First-principles data

r2SCAN+rVV10 run on tetragonal Cd2AsI(211) surface in I-42d, no. 122 finished: surface energy γ = 0.42 J m-2
r2SCAN meta-GGA run on trigonal Ga6ON5(10-11) surface in P3m1, no. 156 finished: surface energy γ = 1.69 J m-2
r2SCAN meta-GGA run on CaDyLuTa2WN6 in C2221, (310) surface finished: surface energy γ = 2.11 J m-2
r2SCAN meta-GGA run on cubic Cu3CaO4(110) surface in Pm-3n, no. 223 finished: surface energy γ = 1.34 J m-2
r2SCAN+rVV10 run on TlAlTe2 in I4/mcm, (100) surface finished: surface energy γ = 0.30 J m-2
r2SCAN meta-GGA run on tetragonal MnMgSe2(100) surface in P-4m2, no. 115 finished: surface energy γ = 0.54 J m-2
GGA-PBEsol run on orthorhombic Bi2O3(110) surface in Pbca, no. 61 finished: surface energy γ = 0.30 J m-2
r2SCAN meta-GGA run on hexagonal LiKO2(10-12) surface in P63/mmc, no. 194 finished: surface energy γ = 0.34 J m-2